| Formula | Symmetry | Method | Ti 3d orbital occupancy per atom | Mean energy of the filled titanium 3d states measured from the Fermi level [eV] | Pd 4d orbital occupancy per atom | Mean energy of the filled palladium 4d states measured from the Fermi level [eV] |
|---|---|---|---|---|---|---|
| orthorhombic TiPd5 | Cmmm | r²SCAN | 2.6 | -2.72 | 9.3 | -2.96 |